DFT results

LAK run on triclinic Sc₄Ga₂AlBN₈ in #1 (remark: doubtful: it includes the strain energy of another functional's geometry) finished: energy relative to the composition-weighted average of Sc₂GaAlN₄ and Sc₂GaBN₄ in their Cm forms = 67.00 meV/atom